crystal	symmetry	theory	optical dielectric constant (real part, 633 nm)	Im(ε) at 633 nm
BaScCr2O8	P-3m1	r2SCAN+U	4.6	0.10
Sc5Au2Ga2	Cmce	r2SCAN	-4.9	13
Y2AsO	Pmmn	r2SCAN	6.4	3.9
BaMg6Zn6	Immm	r2SCAN	-26	23